Computed values

At the rev-vdW-DF2//r2SCAN+rVV10 level, the reaction AlMe2* → AlMe* + Me* (further dissociation; following AlMe3 → AlMe2* + Me*; the grafted Al is bonded to two Si of the surface) on bare Si(100), with buckled dimers (p(2×2)) (1.18 nm² cell) (remark: not checked against measurements) shows a ΔE of -0.72 eV and a reaction energy (to the product, at the best site found) of -1.12 eV. At the RPBE//rev-vdW-DF2 level, the reaction ZrCl4* + SiI3* → ZrCl3* + SiClI3* on Si-terminated ZrSi2(021) (axes c < a < b) (remark: this method puts whole depositions too far uphill) shows a ΔE_rxn (species adsorbed separately) of 0.76 eV. According to rev-vdW-DF2, the reaction Ta(NH3)(Cp)* → Ta(NH2)(Cp)* + H* on N-terminated ε-TaN(10-11) (remark: this method puts whole depositions too far uphill) has a ΔE_rxn (species adsorbed separately) of -1.41 eV. According to rev-vdW-DF2, the reaction SiHF2* → SiF2* + H* on Pt(111) (remark: not checked against measurements) has a ΔE_rxn (species adsorbed separately) of -1.06 eV. At the r2SCAN+rVV10//rev-vdW-DF2 level, the reaction SiI2CH3* → SiICH3* + I* on Si-terminated C49-TiSi2(021) (axes a < c < b) (remark: not checked against measurements) shows a ΔE_rxn (species adsorbed separately) of -0.87 eV. According to r2SCAN+rVV10//rev-vdW-DF2, the reaction CH3O* → CH3* + O* on Si-terminated Mo5Si3(110) (remark: not checked against measurements) has a ΔE_rxn (species adsorbed separately) of -1.08 eV. According to RPBE//rev-vdW-DF2, adsorbed CH3OH splitting into adsorbed CH3 and OH on Mo(321) predosed with 1.2 PhEt per nm² (1.67 nm² cell, PhEt: ethylbenzene) (remark: not checked against measurements) has a ΔE_rxn (species adsorbed separately) of -2.45 eV. According to r2SCAN+rVV10, the reaction O-InMe2* + glycol → O-InMe(OCH2CH2OH)* + CH4 (co-reactant's ligand exchange; following O-H* + InMe3 → O-InMe2* + CH4; the grafted In is bonded to one O and one OH of the surface) on hydroxylated α-cristobalite SiO2(101) (single silanols, 4.9 OH/nm²) (lateral cell size 1.63 nm²) (remark: not checked against measurements) has a ΔE_rxn (separated reactants → separated products) of -1.01 eV, a reaction energy at the best site found, after byproduct desorption and relative to the separated reactants of -1.49 eV, a reaction energy from isolated reactants to adsorbed products (before desorption) of -1.22 eV and an energy cost of releasing the product molecule from the surface into the gas phase of 0.21 eV. At the optB88-vdW//rev-vdW-DF2 level, the reaction SiH2Cl2* → SiH2Cl* + Cl* on Co/Si-terminated CoSi(100) precovered with 3.4 CO per nm² (1.17 nm² cell) (remark: not checked against measurements) shows a ΔE_rxn (species adsorbed separately) of -0.12 eV. At the PBE0-D3(BJ) on r2SCAN+rVV10 geometries level, the reaction Y-O + H2 → Y-H + H-O of one molecule with one Y-O bond in amorphous phase of Y2O3 (for one 2.32 Å Y–O bond chosen for its low-energy transition state, attacked Y coordinated by 6 O, leaving O by 3 Y, Y–O–Y angles 96° and 131° to that bond) (remark: the same calculation in r2SCAN+rVV10 missed its lab check on reaction energies; a learned potential made the glass; other bonds change too; the search is unsure in glasses with a metal) shows a reaction energy relative to the gas-phase molecule and the pristine glass (negative = exothermic) of -0.02 eV. At the RPBE//rev-vdW-DF2 level, the surface step AlH3I* + Cu* → AlH2I* + CuH* on the Al/Cu-terminated (101) surface of θ-CuAl2 (remark: this method puts whole depositions too far uphill) shows a ΔE_rxn (species adsorbed separately) of -0.26 eV. According to r2SCAN on r2SCAN+rVV10 geometries, the reaction W-O + HBr → W-Br + H-O of one molecule with one W-O bond in amorphous WO3 (mean over 2 typical bonds) (remark: the same calculation in r2SCAN+rVV10 missed its lab check on reaction energies; a learned potential made the glass; its cells are open ones, with large voids; the search is unsure in glasses with a metal; many such bonds gave no path; at some sites the attacked bond doesn't fully break) has a reaction energy relative to the gas-phase molecule and the pristine glass (negative = exothermic) of -0.04 eV. At the r2SCAN+rVV10//rev-vdW-DF2 level, the reaction Hdmap* → dmap* + H* on Al-terminated Ni2Al3(10-11) (Hdmap: 1-dimethylamino-2-propanol, dmap: 1-dimethylamino-2-propoxide) (remark: not checked against measurements) shows a ΔE_rxn (species adsorbed separately) of -1.76 eV. At the r2SCAN+rVV10 level, the reaction O-H* + O-GaEt2* → (O)2GaEt* + C2H6 (later ligand exchange; following O-H* + GaEt3 → O-GaEt2* + C2H6; the grafted Ga is bonded to one O and one OH of the surface) on hydroxylated cubic bixbyite In2O3(111) with 3.4 bridging OH groups per nm² (lateral cell area of 1.78 nm²) (remark: not checked against measurements) shows a reaction energy to the separated products of 0.82 eV, an energy change of reaction to the separated products at the most favorable site identified of 0.45 eV, a ΔE_rxn (adsorbed products, before desorption) of 0.48 eV and an E_des (product) of 0.34 eV. According to RPBE//rev-vdW-DF2, CH3CH2I* → CH2CH2I* + H* on Ru(0001) at a MeCp precoverage of 1.9 nm⁻² (lateral cell area: 1.59 nm²) (remark: not checked against measurements; an adsorbed state may be short-lived) has a ΔE_rxn (species adsorbed separately) of 0.46 eV. At the rev-vdW-DF2 level, the splitting of an adsorbed H2 molecule into 2 H adatoms on Cl-precovered Ir(111), Cl coverage 7.8 nm⁻² (lateral cell area: 1.03 nm²) (remark: not checked against measurements; the search may have missed a lower arrangement of the layer) shows a ΔE_rxn (species adsorbed separately) of -0.12 eV.